Calculated properties

Formula; Space group; Theory; Result
KAu5; P6/mmm, no. 191; r2SCAN meta-GGA; "density 13.25 g/cm³; energy above competing phases -43 meV/atom; cohesive energy 3.24 eV/atom; states at Fermi level 0.22 per eV per atom"
KBaPd3Au; R3m, no. 160; r2SCAN meta-GGA; computed band gap 0.0 eV